Computed values

According to PBEsol, monoclinic AuFeSb4 (space group P21/c) has a DOS near EF (about ±0.4 eV) of 0.629 states/eV per atom. According to r2SCAN, Hf substituting for Gd (HfGd) (site 1 of 2) in cubic gadolinium(III) oxide (1 in 16) (remark: doubtful) has a total spin magnetic moment of the cell of 105 μ_B and a largest single-site spin moment (m_max) of 6.923 μ_B.